amorphous In-Zn oxide (In:Zn = 1:3), Zn atom (neighbours O at 1.81, 1.90 and 1.92 Å; nearest metal Zn at 2.76 Å; 2.36 Å from the defect) at an O vacancy (charge +2; the missing O was bonded to 1 In and 3 Zn; nearest metals Zn at 2.4 Å, In at 2.4 Å, Zn at 2.5 Å, Zn at 2.7 Å and Zn at 2.9 Å) | LAK on r²SCAN geometries (remark: such values missed their lab check; a learned potential made the glass) | C_Q(⁶⁷Zn): 58.5 MHz | quadrupolar asymmetry parameter η_Q: 0.45
amorphous In-Ga-Zn oxide (In:Ga:Zn = 3:2:1), Zn atom (bonded to 4 O; to 5 O without the defect; 2.47 Å from the defect) at an O vacancy (charge +2; the missing O was bonded to 1 Ga and 3 Zn; nearest metals Zn at 2.4 Å, Zn at 2.5 Å, Zn at 2.6 Å, Ga at 2.7 Å and In at 3.1 Å) | HSE06 on r²SCAN geometries (remark: such values missed their lab check; a learned potential made the glass) | C_Q(⁶⁷Zn): 28.6 MHz
a-GaZnO (Ga:Zn = 1:5), Zn atom (bonded to 4 O; 3.09 Å from the defect) at interstitial H (charge -1; as H on metal; nearest metals Zn at 1.6 Å, Zn at 1.7 Å, Zn at 2.8 Å, Zn at 3.1 Å and Zn at 3.2 Å) | LAK on r²SCAN geometries (remark: such values missed their lab check; a learned potential made the glass; usually not the lowest form at this charge; includes a lasting rearrangement of the glass) | C_Q(⁶⁷Zn): 22.8 MHz
non-crystalline In–Ga–Zn oxide with [In]:[Ga]:[Zn] = 1:3:6, Zn atom (bonded to 4 O; 3.50 Å from the defect) at an O vacancy (charge 0; the missing O was bonded to 1 Ga and 3 Zn; nearest metals Zn at 1.4 Å, Ga at 1.6 Å, Zn at 2.4 Å, Zn at 2.6 Å and Zn at 3.3 Å) | LAK on r²SCAN geometries (remark: such values missed their lab check; a learned potential made the glass; includes a lasting rearrangement of the glass) | C_Q(⁶⁷Zn): 17.8 MHz
amorphous Ga-Zn oxide (Ga:Zn = 1:2), Zn atom (bonded to 4 O; 3.36 Å from the defect) at an O vacancy holding two H (charge 0; as two H on metals; the missing O was bonded to 1 Ga and 3 Zn; nearest metals Ga at 1.7 Å, Zn at 2.2 Å, Zn at 2.4 Å, Zn at 2.5 Å and Zn at 3.3 Å) | HSE06 on r²SCAN geometries (remark: such values missed their lab check; a learned potential made the glass; includes a lasting rearrangement of the glass) | C_Q(⁶⁷Zn): 25.6 MHz
a-InZnO (In:Zn = 1:2), Zn atom (bonded to 3 O and 1 H; to 5 O without the defect; 1.73 Å from the defect) at an O vacancy holding one H (charge -1; as H on metal; the missing O was bonded to 4 Zn; nearest metals Zn at 1.7 Å, Zn at 1.7 Å, Zn at 1.9 Å, Zn at 2.3 Å and Zn at 3.2 Å) | LAK on r²SCAN geometries (remark: such values missed their lab check; a learned potential made the glass; it may ionize in a larger cell; metals trap two of the electrons, and in HSE06 such forms are almost never as stable as charge +1; the sign means little, as η is near 1) | C_Q(⁶⁷Zn): 16.4 MHz
a-GaZnO (Ga:Zn = 1:1), Zn atom (bonded to 4 O at 1.93 to 2.09 Å), melt-quench model no. 5, without defects | LAK on r²SCAN geometries (remark: such values missed their lab check; a learned potential made the glass) | C_Q(⁶⁷Zn): 21.9 MHz
a-GaZnO (Ga:Zn = 2:1), Zn atom (bonded to 4 O at 1.94 to 2.10 Å), melt-quench model no. 6, without defects | r²SCAN with semicore states (remark: such values missed their lab check; a learned potential made the glass) | C_Q(⁶⁷Zn): 21.3 MHz